Calculated properties

Crystal; Case; Method; Remark; Hf-O bond length (min) [angstrom]; Longest Hf-O bond distance [angstrom]; Smallest r(Hf–F) to the adsorbed species [angstrom]; Maximum Hf–F bond distance to the adsorbate [angstrom]
hydroxylated monoclinic HfO2(-111) slab carrying 2.3 terminal OH groups, 2.3 bridging OH groups and 2.3 H2O molecules per square nanometer of surface; "surface Hf atom (bonded to 6 O, and to 2 F of the adsorbate; 1.6 Å below the adsorbate-free surface's top heavy atom) beside reacted F2 (split into 2 × F (on Hf)), surface concentration Γ = 0.76 nm⁻²"; r2SCAN+rVV10; other products may be lower; 2.02; 2.35; 1.93; 2.33